Simulation summary

Q: What does PBE+D3(BJ) give for orthorhombic Al4NPAs2 (Pmm2, No. 25)?
A: The calculated density is 3.153 g/cc, the mean NN distance is 2.123 Å, the unit cell dimension a is 3.717 Å, the lattice parameter b is 6.213 Å, the unit-cell parameter c is 6.904 Å and the first-shell ⟨d⟩ at the Al site is 2.136 Å.

Q: What does r2SCAN give for trigonal Hg2SSe (P3m1, No. 156)?
A: The calculated density is 7.619 g/cc, the mean NN distance is 2.603 Å, the unit cell dimension a is 4.286 Å, the unit-cell parameter c is 28.07 Å and the mean distance d_avg of the 4 nearest atoms from the Hg site is 2.628 Å.